First-principles data

crystal  space group  case  functional  result
rhombohedral Hf3Co8Cu  R3m, rhombohedral  Vac_Co^{×} (site 4 of 4), vs. pure elements, 36 atoms/cell  DFT-PBEsol  energy of formation 1.79 eV
cubic BaIr2  P4332, cubic  Si_Ir, site fraction 1/16  r2SCAN+SOC  density of electronic states g(E) within roughly 0.4 eV on either side of the Fermi level 0.534 states/eV per atom